Calculated properties

1. Cr2Rh3Zn (P4/mmm), (110) surface, 8.5 Å film: PBEsol average DOS within approximately ±0.2 eV of the Fermi level 1.300 states/eV per atom, DOS spin polarization near E_F 46.29 %, largest local spin magnetic moment μ_spin 2.739 μB